Computed values

| Crystal | Space group | Case | Functional | Remark | Result |
|---|---|---|---|---|---|
| monoclinic HfO2 | P21/c | Al on Hf's site next to Al on Hf's site, net spin 1 μB at charge -1 and 0 μB at charge -2, in a metastable form at charge -2 | DFT-HSE06 | one charge is never the lowest (negative U); such energies were too low in their lab check | E$_{em}$ for electron capture at q = -1 (vertical, if radiative) 2.51 eV |
| clean nickel (111) surface | - | ordered monolayer of the thiol C18H38S (R-SH → RS* + ½ H2, R = octadecyl), 4.81 molecules per nm², 1 per cell | rev-vdW-DF2 | this kind of calculation missed its lab check; such tilts were far too large | chain tilt θ$_t$ away from the perpendicular to the surface 36 ° |
| thermal ALD of Ru on Ru(10-11) from Ru(tmm)(CO)3, then O3, then H2 | - | doses: 10 Pa for 2 s then 100 Pa for 10 s then 100 Pa for 10 s, with 5 s purges, tmm: trimethylenemethane | a mean-field microkinetic model on rev-vdW-DF2 (worse than guessing on published processes) | this model missed its lab check; the model has no sink for the precursor's carbon, so any that stays limits growth; saturation is unsure, as dense layers rebuild the surface; the precursor may go on decomposing, so the real window may end far lower; the film may be impure | low-temperature edge of the ALD window for temperatures scanned from 50 to 400 °C 50 °C |
| (101) surface of α-cristobalite SiO$_2$ with a single-silanol density of 4.9 nm⁻² | - | surface O atom (bonded to Si, and to V of the adsorbate; 0.1 Å above the adsorbate-free surface's top heavy atom) beside the adsorbed product of the step O-H* + VOCl3 → O-VCl3(OH)*, coverage 0.61 per nm² | HSE06 ΔSCF on r²SCAN+rVV10 geometries | its lab check passed, but had no case like this; the product may have lower forms | binding energy E$_b$ of the oxygen 1s level with respect to the vacuum level of the surface without adsorbates (calibrated to one measured line) 537.64 eV; E$_B$(O 1s) − E$_B$(substrate O 1s) -0.32 eV |
| amorphous GeSe network | - | reaction Ge-Se + HF → Ge-F + H-Se of one molecule with one Ge-Se bond, at one 2.55 Å bond picked for a low transition state, with the attacked Ge bonded to 2 Se, and the leaving Se to 2 Ge at an angle of 107° to the bond | r²SCAN+rVV10 | a learned potential made the glass | zero-point vibrational energy correction for the pre-reactive complex with respect to the separated molecule and glass 0.04 eV |
| intermediate minimum on the potential energy surface for the gas-phase ligand exchange HfF$_4$ + Ga(CH$_3$)$_3$ → Hf(CH$_3$)F$_3$ + Ga(CH$_3$)$_2$F | - | singlet, with both the old and the new bonds | ωB97X-D3(BJ) | - | Ga-F bond distance (bond that forms during the reaction) 2.05 Å; bond order (Mayer) of the Ga–F bond formed on going from reactants to products 0.34 |
| Si(100)-(2×1), with one Cl on each dimer atom | - | I atom (bonded to Si of the surface) of reacted TiI4 (split into ClI3Ti (with Cl from the slab, with no bond to the surface) and I (on Si)), coverage 0.85 per nm² | HSE06 ΔSCF on r²SCAN+rVV10 geometries | its lab check passed, but had no case like this; other products may be lower | binding energy E$_b$ of the iodine 3d5/2 level with respect to the vacuum level of the surface without adsorbates (calibrated to one measured line) 625.03 eV |
| bare zinc-blende ZnS(110) | - | etch step *ZnF + HF(g) → *ZnF-F + H (on 1 S) (HF splitting its H-F bond; once the site has reacted with 1 HF), 1.22 nm² cell | HSE06-D3(BJ)//r²SCAN+rVV10 | not checked against measurements; a barrierless path may exist; a higher saddle may lie on the way; the saddle covers only a later part of the step | activation barrier relative to the adsorbed state 1.18 eV; transition-state energy relative to the separated reactants 0.00 eV; maximum energy climb along the reaction path, from any state to a later one 1.18 eV |
| adsorbate-free monoclinic ZrO$_2$(-111) | - | one impact of a neutral 25 eV Ar atom, incident along the normal, aimed at a point 0.1 Å from the highest Zr atom, on a line that passes 1.71 Å from O at the top and 0.10 Å from Zr 0.9 Å below the top, slab at 0 K, depths below the host's highest atom, negative above it | r²SCAN molecular dynamics | one trajectory, not a mean | potential energy change at 40.9 fs 4.99 eV; potential energy change at 55.2 fs 7.65 eV; potential energy change at 67.5 fs 10.14 eV; potential energy change at 108.3 fs 13.99 eV; potential energy change at 274.4 fs 9.15 eV |
| monoclinic Ga$_2$O$_3$ | - | nearest-neighbor $\mathrm{Zn_{Ga}}$–$\mathrm{Hf_{Ga}}$ pair, in its lowest form at each charge | DD-r²SCAN | not checked against measurements | algebraically smallest eigenvalue of P$_{ij}$, the elastic dipole tensor, in the 0 charge state (positive if the crystal expands) 13.2 eV; middle principal value of the elastic dipole tensor P$_{ij}$ at q = 0 (positive = expands the crystal) 15.0 eV; maximum eigenvalue of the elastic dipole tensor P$_{ij}$ for q = 0 (positive = expansive) 15.2 eV |
| TaN | P-6m2, No. 187 | vacancy-assisted Zn migration, on N's site, paired with a vacancy of N | RPBE on r²SCAN geometries | not checked against measurements; activation energies built on it missed their lab check | E$_m$ in the (001) plane 3.27 eV; upper limit on the migration energy for diffusion in all three dimensions 5.16 eV; energy of the highest solute–vacancy exchange transition state above the lowest-energy solute–vacancy pair 1.08 eV |
| HfZrO4 | Pc | S on O's site, on the O site with 1 Hf + 2 Zr neighbours at a mean 2.11 Å, net spin 0 μB at charge 0 and 1 μB at charge -1, in a metastable form at charge 0 | HISS | such values missed their lab check | vertical excitation energy from the defect level to the CBM, initial charge state -1 1.37 eV |